Calculated properties

crystal & space group & system & theory & remark & result \\
\hline
InGaZnO4 quenched into the amorphous state at 3 K ps⁻¹ & - & O atom (bonded to 1 In, 1 Ga and 1 Zn; 2.93 Å from the defect) at an O vacancy holding one H (charge -1; as H on metal; the missing O was bonded to 2 In and 1 Zn; nearest metals In at 1.8 Å, In at 1.9 Å, Zn at 2.2 Å, Ga at 3.3 Å and Zn at 3.5 Å) & r2SCAN & not checked against measurements; a learned potential made the glass; it may ionize in a larger cell; metals trap two of the electrons, and in HSE06 such forms are almost never as stable as charge +1; without the cell's charged background, about 0.2 eV higher per unit of positive charge; with the core hole its sign may differ & O 1s binding energy shift in the initial-state approximation, relative to the O mean in the pristine film 0.08 eV; change in the atom's initial-state O 1s binding energy on introducing the defect 0.08 eV \\
lone Hf ad-atom on Cu(110) & - & - & transition-state theory on r2SCAN+rVV10 & this method missed its lab check on barriers; the adatom is metastable, as it's lower once it enters or rearranges the surface; the adatom is partly embedded, or the surface buckles under it; the prefactor is assumed, and may be tenfold off; only a scale, as the barrier is under 3 kT & rate constant kex(25 °C) per path for exchange with a surface atom 5.5e+11 s⁻¹; rate constant kex(100 °C) per path for exchange with a surface atom 7.4e+11 s⁻¹; rate constant kex(250 °C) per path for exchange with a surface atom 1e+12 s⁻¹; rate constant kex(400 °C) per path for exchange with a surface atom 1.3e+12 s⁻¹ \\
cubic trinickel aluminide & Pm-3m & interstitial helium atom (He_i), most favorable site, He coordination: 6 Ni, reference state: He(g) & r2SCAN & not checked against measurements; run without spin, though r2SCAN would give the crystal moments & dissolution energy neglecting zero-point vibrations 4.32 eV; dissolution energy including zero-point vibrational energy 4.38 eV \\
[Au(C3H4N2)2]⁺ cation in water & - & linear, singlet, ligand bound by 2 ring N, protonated at ring N ×2; ligand, in any protonation state: imidazole & B3LYP-D4/C-PCM with no outer waters & - & largest harmonic wavenumber 3593 1/cm \\
clean Ru(0001) & - & one impact of a neutral 25 eV Ar atom, target at 0 K, bombarded at normal incidence, line of incidence 0.77 Å from Ru in the surface plane and 1.30 Å from Ru 2.0 Å beneath it, depth zero at the highest host atom, negative on the vacuum side & r2SCAN molecular dynamics & one trajectory, not a mean & projectile KE after 37.7 fs 7.57 eV; projectile KE after 48.3 fs 8.47 eV; projectile KE after 67 fs 11.16 eV; projectile KE after 75.8 fs 11.40 eV; projectile KE after 84.5 fs 11.48 eV; projectile KE after 102 fs 11.49 eV \\
wurtzite AlN & P63mc & Ge on Al's site next to a vacancy of N, charge +1, spin 1/2, about Cs symmetry, nucleus: N with 3 Al at 1.89 to 1.91 Å and 1 Ge at 1.93 Å, 1.93 Å from the atom with the most spin & HSE06 & - & smallest-magnitude principal value of the ¹⁴N hyperfine tensor 15.8 MHz; ¹⁴N HFC principal value Aii (second largest in magnitude) 15.9 MHz; largest-magnitude principal value of the ¹⁴N hyperfine tensor 24.8 MHz; core-polarization contribution to the ¹⁴N isotropic hyperfine coupling constant -2.57 MHz \\
zinc(II) oxide & - & chromium on the zinc site (Cr_Zn), charge state +1, 3 unpaired electrons, free-carrier scattering neglected, directionally averaged & PBEsol (partly with r2SCAN force constants) + T-matrix and Boltzmann transport & the same calculation in r2SCAN missed its lab check on dopants that give free carriers; the defect's scattering is probably a little low; leaves out scattering by the defect's spin or reorientation; the force constants are rough; sensitive to a small gap between the defect's levels & defect concentration giving ΔκL/κL,0 = −10% at 300 K 1.3e+19 cm⁻³; defect concentration giving ΔκL/κL,0 = −50% at 300 K 1.9e+20 cm⁻³ \\
zinc-blende ZnSe & F-43m & Ge on Zn's site, neutral & HSE06 & from a small supercell, whose images affect the defect strongly & d(Ge–Se) for the 4 closest Se atoms 2.67 Å; stretching force constant between germanium and each of its 4 nearest selenium atoms 3.6 eV/Å² \\
bare, distorted (100) surface of cubic TaN & - & surface Ta atom (bonded to 5 N, and to Br of the adsorbate; 0.5 Å below the adsorbate-free surface's top heavy atom; one of 2 alike) beside reacted Br2 (split into 2 × Br (on Ta)), coverage 0.65 × 10¹⁴ cm⁻² & PBEsol ΔSCF on r2SCAN+rVV10 geometries & its lab check passed, but had no case like this; the thin slab distorts; the surface is metastable, as it has a lower form; the slab is probably too thin, so it may be 0.4 eV off; its calibration, in a metal, may not carry over; other products may be lower & EB(Ta 4f7/2) (EF = 0, calibrated to one experimental line) 23.80 eV \\
amorphous Ga-Zn-O with Ga:Zn = 1:5 & - & Zn atom (neighbours O at 1.94, 1.94 and 2.05 Å; H at 1.62 Å; nearest metal Zn at 2.93 Å; 1.62 Å from the defect) at an O vacancy holding one H (charge -1; as H on metal; the missing O was bonded to 5 Zn; nearest metals Zn at 2.0 Å, Zn at 2.0 Å, Zn at 2.2 Å, Zn at 2.4 Å and Zn at 2.5 Å) & HSE06 ΔSCF on r2SCAN geometries & not checked against measurements; a learned potential made the glass; it may ionize in a larger cell; metals trap two of the electrons, and in HSE06 such forms are almost never as stable as charge +1; without the cell's charged background, about 0.2 eV higher per unit of positive charge & Zn 2p core-level binding energy shift relative to the Zn average in the defect-free film -0.23 eV \\
acid-promoted hydrolysis of the Hf–N linkage in Hf(OH)3-NH2, a molecular model of surface-oxidised hafnium nitride, by H3O⁺ in the aqueous phase & - & 3 more waters included explicitly, 1 mol dm⁻³ etchant, proceeds by hydrolysis & LC-ωPBE-D3(BJ)/SMD//B3LYP-D4 & this method missed its lab check; includes the metal's uptake of water; the metal may hold too few waters & free energy of the pre-reaction complex with respect to the isolated reactants at 25 °C -134.9 kJ mol⁻¹; free energy barrier to Hf–N bond breaking measured from the isolated reactants at 25 °C -85.6 kJ mol⁻¹; G(product complex) − G(separated reactants) at 25 °C -147.2 kJ mol⁻¹ \\
amorphous In-Ga oxide (In:Ga = 1:2) & - & O atom (bonded to 3 Ga; 3.69 Å from the defect) at an O vacancy with one H 3.4 Å away (charge +1; as H on metal; the missing O was bonded to 1 In and 3 Ga; the metals nearest to the vacant site are Ga at 1.8 Å, Ga at 2.0 Å, Ga at 2.2 Å, In at 2.7 Å and Ga at 3.3 Å) & r2SCAN & not checked against measurements; a learned potential made the glass; without the cell's charged background, about 0.2 eV higher per unit of positive charge; with the core hole its sign may differ & O 1s binding energy shift in the initial-state approximation, relative to the O mean in the pristine film 0.59 eV; change in the atom's initial-state O 1s binding energy on introducing the defect 0.27 eV \\
amorphous multicomponent oxide with In, Ga and Zn cations in a mole ratio of 3:2:1 & - & O atom (neighbours Ga at 1.82 Å (which has 4 O), Ga at 1.88 Å (5 O), In at 2.10 Å (5 O); 3.81 Å from the defect) at an O vacancy holding one H (charge -1; as H on metal; the missing O was bonded to 2 In, 1 Ga and 1 Zn; nearest metals Zn at 1.8 Å, Ga at 2.0 Å, In at 2.2 Å, In at 2.6 Å and In at 3.3 Å) & r2SCAN ΔSCF & not checked against measurements; a learned potential made the glass; it may ionize in a larger cell; metals trap two of the electrons, and in HSE06 such forms are almost never as stable as charge +1; includes a lasting rearrangement of the glass; without the cell's charged background, about 0.2 eV higher per unit of positive charge & O 1s core-level binding energy shift relative to the O average in the defect-free film 0.24 eV \\
amorphous multicomponent oxide with In, Ga and Zn cations in a mole ratio of 2:1:2 & - & O atom (bonded to 2 In and 1 Ga; 2.77 Å from the defect) at interstitial H (charge +1; as a hydroxyl; nearest metals In at 2.6 Å, Zn at 2.7 Å, In at 2.7 Å, Ga at 2.7 Å and In at 3.0 Å) & HSE06 on r2SCAN geometries & such values missed their lab check; a learned potential made the glass & ¹⁷O C_Q 5.18 MHz \\
CH3 adsorbed on Si-terminated tetragonal MoSi2(112) precovered with 2.4 (CH3)3CN per nm² & - & 1.65 nm² cell & r2SCAN+rVV10//rev-vdW-DF2 & the same calculation in rev-vdW-DF2 missed its lab check on clean surfaces & adsorption energy, with more negative values meaning stronger binding -2.44 eV \\
bilayer of GaSe-type GaInS2 (S-In-Ga-S from the bottom) on ZrS2 in AbC CbbC stacking & - & stacking notation starts at the bottom, capitals mark anions, common in-plane lattice imposed on the layers & r2SCAN+rVV10 & not checked against measurements & energy relative to AbC AccA stacking 70.31 meV per unit cell; vertical distance between the nearest atomic planes of adjacent layers 3.632 Å; dipole potential step (upper vacuum relative to lower vacuum) 499.0 mV \\
the reaction 5 Ti(N(CH3)2)4(g) + 3 SiH4(g) → Ti5Si3(s) + 20 CH3NCH2(g) + 16 H2(g) & - & - & CCSD(T) with measured sublimation enthalpies and rev-vdW-DF2's formation energy of the solid & - & reaction enthalpy at 298 K 22.77 eV \\
(-111)-oriented monoclinic HfO2 after surface hydroxylation (2.3 × 10¹⁴ terminal and 2.3 × 10¹⁴ bridging OH groups/cm²) & - & Cl atom (in CH3Cl2Si; bonded to Si, and to Hf of the surface) of reacted SiMeCl3 (split into CH3Cl2Si (on Hf and O) and Cl (on Hf)), coverage 0.76 × 10¹⁴ cm⁻² & r2SCAN ΔSCF on r2SCAN+rVV10 geometries & not checked against measurements; other products may be lower & core-level Cl 2p3/2 binding-energy shift (relative to Cl bonded to Si in gaseous SiMeCl3) -1.14 eV; initial-state part of the Cl 2p3/2 shift (relative to Cl bonded to Si in gaseous SiMeCl3) 0.19 eV; final-state (screening) part of the Cl 2p3/2 shift (relative to Cl bonded to Si in gaseous SiMeCl3) -1.33 eV \\
fluorinated β-Ga2O3(010) slab with terminal F at 2.9 per nm² and bridging F at 8.7 per nm² & - & Cl atom (in Cl3Hf; bonded to Hf; one of 2 alike) of reacted HfCl4 (split into Cl3Hf (on F and Ga) and Cl (on Ga)), coverage 0.73 × 10¹⁴ cm⁻² & r2SCAN ΔSCF on r2SCAN+rVV10 geometries & its lab check passed, but had no case like this; the surface is metastable, as it has a lower form; other products may be lower & Cl 2p3/2 BE (vs. E_vac of the adsorbate-free surface, one-point calibration to experiment) 205.11 eV \\
amorphous multicomponent oxide with In, Ga and Zn cations in a mole ratio of 1:1:4 & - & Zn atom (bonded to 4 O; 2.33 Å from the defect) at an O vacancy with one H 3.6 Å away (charge -1; as H on metal; the missing O was bonded to 2 In and 2 Zn; the metals nearest to the vacant site are In at 1.8 Å, In at 2.1 Å, Zn at 2.3 Å, Zn at 2.4 Å and In at 3.5 Å) & r2SCAN & not checked against measurements; a learned potential made the glass; it may ionize in a larger cell; metals trap two of the electrons, and in HSE06 such forms are almost never as stable as charge +1; without the cell's charged background, about 0.2 eV higher per unit of positive charge; with the core hole its sign may differ & Zn 1s binding energy shift in the initial-state approximation, relative to the Zn mean in the pristine film 0.63 eV; change in the atom's initial-state Zn 1s binding energy on introducing the defect 0.29 eV \\
Ga vacancy near the interface between HfO2 and GaN(0001) & - & 6.1 Å deep in GaN from interface 1, the Ga-polar (0001) face of GaN in contact with HfO2, 4-fold N coordinated & TASK & one site in one model; a metastable level in HSE06; a broken-symmetry spin state; the same calculation in HSE06 missed its lab check & +1/0 trap level above the GaN valence band edge 0.09 eV \\
wurtzite GaN with 16.7% Ca and 16.7% Si on the cation sublattice & - & uniform switching path through layered-hexagonal, (0001) film, ε_biax = 0%, one quasirandom Ga32Ca8Si8N48 cell & r2SCAN+rVV10 & - & volume per cation at the transition state 23.06 Å3; c/a at the transition state 1.576; calculated energy band gap (at the transition state) 1.62 eV \\
SiO2(101) (α-cristobalite, 4.9 NH2 nm⁻²) & - & surface N atom (bonded to H, and to C of the adsorbate; 2.0 Å above the adsorbate-free surface's top heavy atom) beside reacted CO (turned into CH2NO (with NH2 from the slab, on Si)), coverage 0.61 × 10¹⁴ cm⁻² & r2SCAN+rVV10 & one of several forms of this termination; the surface is metastable, as it has a lower form; other products may be lower & N-H bond distance 1.02 Å; N(surface)-C(adsorbate) bond distance 1.26 Å \\
P_Si–H complex near the Si(001)/Si4O5N2 interface & - & distance from interface 1 into the Si: 3.5 Å & HSE06 & one site in one model; this method missed its lab check & P-31 Fermi-contact coupling constant of the atom with the highest spin density, charge state +1 428.2 MHz \\
hexagonal tantalum disilicide & P6_222 & V_Ta–N complex, N coordinated by 4 Si, vacancy formation energy included, N referenced to N2 gas and removed Ta to elemental Ta & RPBE on rescaled r2SCAN geometries & not checked against measurements & dissolution energy neglecting zero-point vibrations 4.20 eV; solution energy E_sol with r²SCAN ZPE 4.22 eV \\
V_O–NH complex near the o-HfO2(100)/a-SiO2 interface & - & 0.3 Å from interface 1, on the orthorhombic HfO2 side & HSE06 & one site in one model; a metastable level; a nearby site is lower; a lower state of another sort isn't counted; includes a wider rearrangement of the stack; its depth differs with its charge; this method missed its lab check & trap energy above the o-HfO2 valence band maximum, +2/+1 transition 1.99 eV \\
galena (lead sulphide) & Fm-3m & interstitial nitrogen atom (N_i) & DD-RSH-CAM & a lower state may be missing; this method missed its lab check & highest thermodynamically stable charge state 0.00 e; lowest stable net charge -1 e \\
zinc-blende GaP & F-43m & Pd on Ga's site, net spin 1 μB at charge -2 and 0 μB at charge -3 & DD-r2SCAN & such values missed their lab check & structural relaxation energy of the q = -2 state from the atomic positions of the q = -3 state 0.17 eV; Huang–Rhys factor on the q = -2 potential energy surface, starting from the q = -3 structure 9.3; effective vibrational energy ħΩ of the charge -2 state along the -2/-3 configuration coordinate 17 meV; structural relaxation energy of the q = -3 state from the atomic positions of the q = -2 state 0.16 eV; Huang–Rhys factor on the q = -3 potential energy surface, starting from the q = -2 structure 8.8; effective vibrational energy ħΩ of the charge -3 state along the -2/-3 configuration coordinate 17 meV \\
HBr on fluorinated α-Al2O3(0001) with a terminal F coverage of 5.1 nm⁻² and a bridging F coverage of 5.1 nm⁻² & - & associative (non-dissociative) adsorption at 0.73 nm⁻² & r2SCAN+rVV10 & - & sum of the net atomic Bader charges over the adsorbate 0.02 e; shift in the local vacuum level above the surface upon adsorption -0.57 eV \\
SnSSe/SnSe2 van der Waals bilayer midway between AbC AbC and AbC BcA stacking, upper SnSSe layer with S facing SnSe2, Se facing vacuum and Sn in between & - & stacking notation starts at the bottom, capitals mark anions, common in-plane lattice imposed on the layers & LDA & not checked against measurements & relative stacking energy (AbC AbC taken as zero) 43.62 meV per unit cell; vertical distance between the nearest atomic planes of adjacent layers 2.940 Å; dipole potential step (upper vacuum relative to lower vacuum) 194.0 mV \\
diamond cubic Si & Fd-3m & Ga on Si's site next to S on Si's site, charge 0, spin 1/2, about C3v symmetry, nucleus: Si with 4 Si at 2.35 to 2.36 Å, 3.86 Å from the atom with the most spin, mean of 3 alike & HSE06 & probably depends on the cell's size & site spin magnetisation (Voronoi-cell integration) 0.008 electrons; s-projected spin magnetization within the atom's PAW sphere 0.001 electrons; p contribution to the site's PAW-sphere spin magnetisation 0.001 electrons \\
triclinic Ge4Se3S & P-1 & phosphorus on the sulfur site (P_S), ordered structure, atoms exchanged with the bulk elements & HSE06 & not checked against measurements & formation energy ΔEf with the Fermi level at the center of the bandgap 0.89 eV; most stable charge state with the Fermi level at midgap -1 e; formation energy at the VBM for charge state 0 1.44 eV; formation energy at the VBM for charge state -1 1.62 eV \\